Computed values

crystal; space group; method; magnetic moment per atom [μB/atom]
MnFe(BO3)2; P-1; r²SCAN+U; 0.10
Ca2CoNbO6; P21/m; r²SCAN+U; 0.00
TiNbI6; C2/m; r²SCAN+U+rVV10; 0.25
Na2NpGeO6; P4_2/m; r²SCAN+U; 0.10
La2CeAu2Zn2Si4; Immm; r²SCAN; 0.10
Pd13Ag3; Amm2; r²SCAN; 0.22
Rb2BaUSe4; P2/m; r²SCAN+rVV10; 0.25
MnVO3; P-1; r²SCAN+U; 0.00
ScCo6Sn6; P6/mmm; r²SCAN; 0.00
Rb2LaPaTe4; P2/m; r²SCAN+rVV10; 0.00
Tl2UBr5Cl; I4mm; r²SCAN+rVV10; 0.00
SrCo2Si2; Cmcm; r²SCAN; 0.00
FeNi2Rh; P4/mmm; r²SCAN; 1.38
PbFe(SeO4)2; C2/m; r²SCAN+U; 0.00
Rb4UNp3S8; R-3m; r²SCAN+rVV10; 0.00
NiInIO6; P42nm; r²SCAN; 0.00